Task: estimate the PBE+D3(BJ) result for MgZn3Se4 [#8].
Answer: hole mass (harmonic mean over directions) 0.327 m_e

Task: estimate the PBE result for corundum-type diindium trioxide (-1.5% uniaxial strain along [0001]).
Answer: hole mass (harmonic mean over directions) 2.766 m_e

Task: estimate the SCAN result for SnSiO4 [#164].
Answer: hole mass (harmonic mean over directions) 2.339 m_e

Task: estimate the LDA result for Al4Se3S [#156] (on the lattice of Ga4Se3S).
Answer: hole mass (harmonic mean over directions) 0.352 m_e

Q: What does WC give for bismuth antimonate [#65]?
A: The hole mass (harmonic mean over directions) is 0.694 m_e.

Q: What does r²SCAN give for Be3ZnO4 [#38] (+0.75% uniaxial strain along [010])?
A: The hole mass (harmonic mean over directions) is 1.374 m_e.

Task: estimate the PBE result for niobyl arsenate [#129] (+1% uniaxial strain along [110]) (remark: doubtful).
Answer: hole mass (harmonic mean over directions) 2.101 m_e

Q: What does PBEsol give for Hf3TiO8 [#221]?
A: The hole mass (harmonic mean over directions) is 0.680 m_e.